DFT results

1. triclinic C$_{8}$H$_{26}$Al$_{2}$N$_{4}$ [P$\bar{1}$]: MACE-MPA-0+D3(BJ) (machine-learned potential) mean atomic volume 9.2 Å3/atom
2. Rb3RhH6 [Fm-3m]: DFT-PBEsol E$_{f}$ -0.35 eV atom⁻¹